First-principles data

Si$_2$TaTi in Pm, monoclinic / r²SCAN+SOC / density of states within about 0.4 eV of the Fermi level: 0.484 states/eV per atom
InRbS$_2$ in I4/mcm, tetragonal / DFT-PBEsol / electron effective mass: 0.27 electron masses
Mg$_3$PSb in P3m1, trigonal / RPBE (remark: doubtful) / electron effective mass: 0.23 electron masses
ordered W$_{0.25}$Mo$_{0.75}$S$_2$ in Pmm2, orthorhombic, (010)-plane biaxial strain: +1.5%, cell clamped out of plane / HSE06@PBE / theoretical band gap: 1.2 eV
full-Heusler MnPd$_2$Sb / DFT-PBEsol / formation energy: -0.3 eV per atom
ordered VSe$_{0.5}$S$_{0.5}$ in C2/m, monoclinic / PW91 (remark: doubtful: it includes the strain energy of another functional's geometry) / formation energy: -0.7 eV per atom
zinc-blende GeC in F-43m, +2% biaxial strain in the (001) plane / DFT (LDA) / theoretical band gap: 1.2 eV
B$_2$V in P6/mmm, hexagonal, fixed TiB$_2$ cell / optB88-vdW / density of states within about 0.2 eV of the Fermi level: 0.545 states/eV per atom / mean Fermi velocity: 3.993 10⁵ m/s